Computed values

orthorhombic PtSnSe in Pca2₁, No. 29, positive charge carriers (holes); r2SCAN + SOC (remark: The undoped crystal's own electrons and holes change the coefficient by 10 μV/K or more up to 10¹⁹ per cm³ at 600 K and up to 10²⁰ at 900 K, and the second set's often at heavier doping and lower temperature too. Those values, of which some even have their sign reversed, hang on the gap, and on giving electrons and holes the same relaxation time. r2SCAN usually makes a gap too narrow. HSE06 gives these bands a gap of 0.67 eV); Seebeck coefficient at 900 K (doping 1e+18 per cm³) -74 μV/K; Seebeck coefficient at 900 K (doping 1e+19 per cm³) 138 μV/K; Seebeck coefficient at 900 K (doping 1e+20 per cm³) 315 μV/K; Seebeck coefficient at 900 K (doping 1e+21 per cm³) 139 μV/K
cubic Nb₃Al₂C in P4₁32, No. 213, C 1s core level, reference: graphite, in space group 194; r2SCAN; binding energy from the Fermi level 282.27 eV; binding energy shift -2.13 eV; initial state part of the shift -0.84 eV; screening part of the shift -1.29 eV